DFT results

Cl diffusion along the Σ13 (510)[001] symmetric tilt grain boundary in fcc Cu; PBEsol (remark: the same calculation in r2SCAN missed its lab check); segregation energy from the Cu lattice interior, most stable bulk site as reference (negative = stable segregation) -1.44 eV